First-principles data

Mo6Ta5W in Immm | EAM (force field) | shear modulus (Hill average) 95.31 GPa | Young's modulus (Hill average) 251.2 GPa | Poisson's ratio (Hill average) 0.318 | longitudinal speed of sound in a polycrystal 5.070 km/s | transverse speed of sound in a polycrystal 2.619 km/s | elastic Debye temperature 342.4 K
Ba7N2Sc3 in I4/mmm | PET-MAD-S 1.6 (machine-learned potential) | shear modulus (Hill average) 5.71 GPa | Young's modulus (Hill average) 15.69 GPa | elastic constant C11 26.60 GPa | elastic constant C12 24.21 GPa | elastic constant C13 13.69 GPa | elastic constant C33 31.36 GPa
Co2CuPd2 in I4mm | PET-OMat-S (machine-learned potential) | shear modulus (Hill average) 64.49 GPa | Young's modulus (Hill average) 171.4 GPa | elastic constant C11 268.9 GPa | elastic constant C12 91.44 GPa | elastic constant C13 146.3 GPa | elastic constant C33 199.7 GPa
niobium dioxide in Pbca | MACE-MPA-0 (machine-learned potential) (remark: doubtful: the cell is unstable against strain in DFT) | shear modulus (Hill average) 57.12 GPa | Young's modulus (Hill average) 155.6 GPa | Poisson's ratio (Hill average) 0.362 | longitudinal speed of sound in a polycrystal 6.567 km/s | transverse speed of sound in a polycrystal 3.057 km/s | elastic Debye temperature 456.6 K; vs lab value: NbO2 (tetragonal, I41/a): shear modulus = 97.19 GPa (296 K, Hill average from single-crystal constants, ultrasonic pulse), Poisson's ratio = 0.319 (296 K, Hill average from single-crystal constants, ultrasonic pulse), longitudinal speed of sound = 7.877 km/s (298 K, Hill average from single-crystal constants, ultrasonic pulse), transverse speed of sound = 4.041 km/s (296 K, Hill average from single-crystal constants, ultrasonic pulse), Debye temperature = 594.8 K (296 K, from elastic constants, Hill average of measured single-crystal constants)
Al4Ce2GaSi in Amm2 | SevenNet-l3i5 (machine-learned potential) (remark: doubtful: it relaxed to a cell whose proportions differ from the given one's by over 8%) | shear modulus (Hill average) 33.91 GPa | Young's modulus (Hill average) 89.09 GPa | Poisson's ratio (Hill average) 0.314 | longitudinal speed of sound in a polycrystal 4.957 km/s | transverse speed of sound in a polycrystal 2.583 km/s | elastic Debye temperature 317.8 K
Au5Ir in C2/m | PET-OMat-S (machine-learned potential) | shear modulus (Hill average) 22.78 GPa | Young's modulus (Hill average) 65.16 GPa | Poisson's ratio (Hill average) 0.430 | longitudinal speed of sound in a polycrystal 3.148 km/s | transverse speed of sound in a polycrystal 1.100 km/s | elastic Debye temperature 143.9 K
MgBe3SeTe3 in Amm2 | MACE-MPA-0 (machine-learned potential) | shear modulus (Hill average) 26.31 GPa | Young's modulus (Hill average) 68.26 GPa | Poisson's ratio (Hill average) 0.297 | longitudinal speed of sound in a polycrystal 4.569 km/s | transverse speed of sound in a polycrystal 2.454 km/s | elastic Debye temperature 281.4 K
InGa4Sb5 in Cm | MACE-MPA-0 (machine-learned potential) | shear modulus (Hill average) 23.73 GPa | Young's modulus (Hill average) 60.97 GPa | Poisson's ratio (Hill average) 0.284 | Vickers hardness (empirical estimate) 3.584 GPa | longitudinal speed of sound in a polycrystal 3.830 km/s | transverse speed of sound in a polycrystal 2.102 km/s
ordered Sn0.5Ge0.5O2 in I-4m2 | SevenNet-l3i5+D3(BJ) (machine-learned potential) | shear modulus (Hill average) 57.57 GPa | Young's modulus (Hill average) 153.6 GPa | elastic constant C11 276.9 GPa | elastic constant C12 78.01 GPa | elastic constant C13 117.4 GPa | elastic constant C33 210.2 GPa
MnPd11 in Immm | PET-OMat-S (machine-learned potential) (remark: not the ground state) | shear modulus (Hill average) 45.97 GPa | Young's modulus (Hill average) 124.0 GPa | Poisson's ratio (Hill average) 0.349 | longitudinal speed of sound in a polycrystal 4.213 km/s | transverse speed of sound in a polycrystal 2.030 km/s | elastic Debye temperature 274.3 K
Co3Pd in Pmmn | EAM (force field) | shear modulus (Hill average) 53.97 GPa | Young's modulus (Hill average) 147.1 GPa | Poisson's ratio (Hill average) 0.363 | longitudinal speed of sound in a polycrystal 5.093 km/s | transverse speed of sound in a polycrystal 2.363 km/s | elastic Debye temperature 344.5 K
Ga2Ni2Sr in Fddd | MACE-MPA-0 (machine-learned potential) | shear modulus (Hill average) 15.14 GPa | Young's modulus (Hill average) 41.83 GPa | energy relative to the I4/mmm structure -14.90 meV/atom | Poisson's ratio (Hill average) 0.381 | longitudinal speed of sound in a polycrystal 3.653 km/s | transverse speed of sound in a polycrystal 1.599 km/s
MoFeB2 in Pnma | SevenNet-l3i5 (machine-learned potential) | shear modulus (Hill average) 61.64 GPa | Young's modulus (Hill average) 166.1 GPa | Poisson's ratio (Hill average) 0.347 | longitudinal speed of sound in a polycrystal 5.846 km/s | transverse speed of sound in a polycrystal 2.829 km/s | elastic Debye temperature 449.4 K
Co2Fe4MnPd in I4/mmm | MACE-MPA-0 (machine-learned potential) | shear modulus (Hill average) 58.81 GPa | Young's modulus (Hill average) 157.7 GPa | elastic constant C11 193.4 GPa | elastic constant C12 141.8 GPa | elastic constant C13 158.5 GPa | elastic constant C33 182.1 GPa
C6H4BClF3AsO2 in C2/c | SevenNet-0+D3(BJ) (machine-learned potential) | shear modulus (Hill average) 5.34 GPa | Young's modulus (Hill average) 13.77 GPa | Poisson's ratio (Hill average) 0.289
B4CrCuNb4 in P4/m | PET-OMat-S (machine-learned potential) | shear modulus (Hill average) 158.6 GPa | Young's modulus (Hill average) 390.8 GPa | elastic constant C11 407.8 GPa | elastic constant C12 149.0 GPa | elastic constant C13 165.0 GPa | elastic constant C33 413.3 GPa
Hf2In3Sc in Cmmm | PET-MAD-S 1.6 (machine-learned potential) | shear modulus (Hill average) 36.99 GPa | Young's modulus (Hill average) 95.65 GPa | Poisson's ratio (Hill average) 0.293 | longitudinal speed of sound in a polycrystal 3.621 km/s | transverse speed of sound in a polycrystal 1.960 km/s | elastic Debye temperature 234.4 K
GaRe2Ta in P4/mmm | PET-OMat-S (machine-learned potential) | shear modulus (Hill average) 82.81 GPa | Young's modulus (Hill average) 223.2 GPa | elastic constant C11 361.3 GPa | elastic constant C12 156.2 GPa | elastic constant C13 210.6 GPa | elastic constant C33 323.3 GPa
Pt3Pd7 in Amm2 | PET-OMat-S (machine-learned potential) | shear modulus (Hill average) 41.49 GPa | Young's modulus (Hill average) 115.8 GPa | Poisson's ratio (Hill average) 0.396 | longitudinal speed of sound in a polycrystal 4.088 km/s | transverse speed of sound in a polycrystal 1.698 km/s | elastic Debye temperature 230.1 K
LaPtRuSi2 in P4/nmm | SevenNet-l3i5 (machine-learned potential) | shear modulus (Hill average) 43.87 GPa | Young's modulus (Hill average) 119.6 GPa | elastic constant C11 212.2 GPa | elastic constant C12 122.8 GPa | elastic constant C13 112.3 GPa | elastic constant C33 192.7 GPa
Ge4Sn2SeTe5 in P3m1 | MACE-MPA-0 (machine-learned potential) | shear modulus (Hill average) 12.86 GPa | Young's modulus (Hill average) 33.53 GPa | elastic constant C11 65.17 GPa | elastic constant C12 20.00 GPa | elastic constant C13 20.30 GPa | elastic constant C33 27.80 GPa
Al4GeSb2Se in I-42m, on the lattice of Ga4GeSb2Se | DFT (r2SCAN) | shear modulus (Hill average) 33.73 GPa | Young's modulus (Hill average) 85.26 GPa | elastic constant C11 90.65 GPa | elastic constant C12 45.40 GPa | elastic constant C13 44.38 GPa
AsCuPSn in I212121 | PET-OMat-S (machine-learned potential) | shear modulus (Hill average) 16.98 GPa | Young's modulus (Hill average) 46.91 GPa | Poisson's ratio (Hill average) 0.381 | longitudinal speed of sound in a polycrystal 4.129 km/s | transverse speed of sound in a polycrystal 1.809 km/s | elastic Debye temperature 213.7 K
SSe3SiSn2 in Cc | MACE-MPA-0 (machine-learned potential) | shear modulus (Hill average) 6.39 GPa | Young's modulus (Hill average) 16.04 GPa | highest zone-centre vibration of the computed cell 495.3 cm⁻¹ | energy relative to the Cm order with 56% unlike pairs -11.74 meV/atom | Poisson's ratio (Hill average) 0.255 | longitudinal speed of sound in a polycrystal 2.151 km/s
Mg2NbO3 in C2/m | MACE-MPA-0 (machine-learned potential) | shear modulus (Hill average) 69.93 GPa | Young's modulus (Hill average) 185.9 GPa | highest zone-centre vibration of the computed cell 641.6 cm⁻¹ | Poisson's ratio (Hill average) 0.329 | longitudinal speed of sound in a polycrystal 7.396 km/s | transverse speed of sound in a polycrystal 3.732 km/s
LaCoNb2O7Cl in P4/mmm | PET-OMat-S (machine-learned potential) | shear modulus (Hill average) 47.92 GPa | Young's modulus (Hill average) 128.6 GPa | elastic constant C11 235.3 GPa | elastic constant C12 35.44 GPa | elastic constant C13 110.6 GPa | elastic constant C33 263.8 GPa
Fr3RbAu4 in Pmmm | PET-MAD-S 1.6 (machine-learned potential) | shear modulus (Hill average) 7.32 GPa | Young's modulus (Hill average) 19.08 GPa | Poisson's ratio (Hill average) 0.304 | longitudinal speed of sound in a polycrystal 1.790 km/s | transverse speed of sound in a polycrystal 0.951 km/s | elastic Debye temperature 92.85 K
C2CdMgN4 in R-3m | PET-OMat-S (machine-learned potential) | shear modulus (Hill average) 29.88 GPa | Young's modulus (Hill average) 80.93 GPa | elastic constant C11 121.1 GPa | elastic constant C12 51.84 GPa | elastic constant C13 67.40 GPa | elastic constant C33 286.4 GPa
ordered AlP0.5As0.5 in P1 | SevenNet-0 (machine-learned potential) | shear modulus (Hill average) 36.17 GPa | Young's modulus (Hill average) 94.66 GPa | highest zone-centre vibration of the computed cell 395.3 cm⁻¹ | energy relative to the I-42d order 1.783 meV/atom | Poisson's ratio (Hill average) 0.309 | Vickers hardness (empirical estimate) 5.461 GPa
Al3Co2PdZr3 in P-62m | PET-OMat-S (machine-learned potential) | shear modulus (Hill average) 62.17 GPa | Young's modulus (Hill average) 161.5 GPa | elastic constant C11 211.8 GPa | elastic constant C12 80.63 GPa | elastic constant C13 113.8 GPa | elastic constant C33 167.3 GPa
MnPd2Sn in Fm-3m | PET-OMat-S (machine-learned potential) | shear modulus (Hill average) 23.29 GPa | Young's modulus (Hill average) 65.66 GPa | elastic constant C11 124.5 GPa | elastic constant C12 119.3 GPa | elastic constant C44 65.56 GPa | Poisson's ratio (Hill average) 0.410
CrIr2Ru in P4/mmm, on the lattice of NbRuIr2 | MACE-MPA-0 (machine-learned potential) | shear modulus (Hill average) 161.7 GPa | Young's modulus (Hill average) 378.5 GPa | elastic constant C11 375.8 GPa | elastic constant C12 102.9 GPa | elastic constant C13 99.79 GPa | elastic constant C33 367.0 GPa